First-principles data

compound  system  functional  remark  result
elementary step cyclo[C(O)CHCHCHCHCH]* → cyclo[CCHCHCHCHCH]* + O* on the Rh(100) surface  -  harmonic transition-state theory on RPBE//rev-vdW-DF2  -  log10 of the forward rate constant in s⁻¹ (200 °C) -3.3; log10 of the forward rate constant in s⁻¹ (300 °C) -0.5; log10 of the forward rate constant in s⁻¹ (400 °C) 1.5; log10 of the backward rate constant in s⁻¹ (300 °C, per site at unit coverages) 4.6
bond scission of adsorbed CF₄ that gives CF₃* and F* on iridium (100)  -  harmonic transition-state theory on rev-vdW-DF2  this method missed its lab check on barriers  log10 of the forward rate constant in s⁻¹ (200 °C) -6.9; log10 of the forward rate constant in s⁻¹ (300 °C) -3.3; log10 of the forward rate constant in s⁻¹ (400 °C) -0.8; log10 of the backward rate constant in s⁻¹ (300 °C, per site at unit coverages) -6.8; log10 of the reaction probability per collision from the gas (300 °C) -16.8
reaction MoCp(CO)2(NO)* + O* → Mo(CO)2(NO)* + cyclo[CH(O)CHCHCHCH]* on Mo(110) precovered with 4.6 O per nm²  surface cell area 1.75 nm²  harmonic transition-state theory on rev-vdW-DF2  this method missed its lab check on clean surfaces' barriers; only an estimate, as no saddle converged; may be too fast, as any rise to the separated fragments isn't counted; further bonds break past the saddle  log10 of the forward rate constant in s⁻¹ (200 °C, per site at unit coverages) -34.1; log10 of the forward rate constant in s⁻¹ (300 °C, per site at unit coverages) -25.7; log10 of the forward rate constant in s⁻¹ (400 °C, per site at unit coverages) -19.7
reaction Ru(C2H5)Cp(CO)2* → Ru(C2H5)(CO)2* + (Cp)* on Ru(10-15) precovered with 1.8 (Cp) per nm²  surface cell area 1.69 nm²  harmonic transition-state theory on rev-vdW-DF2  this method missed its lab check on clean surfaces' barriers; the barrier may be far too high, as the path may not begin at the reactant's lowest pose; DFT didn't follow the whole path; may be too fast, as any rise to the separated fragments isn't counted  log10 of the forward rate constant in s⁻¹ (200 °C) -1.8; log10 of the forward rate constant in s⁻¹ (300 °C) 0.5; log10 of the forward rate constant in s⁻¹ (400 °C) 2.1; log10 of the reaction probability per collision from the gas (300 °C, if the layer doesn't block it) 0.0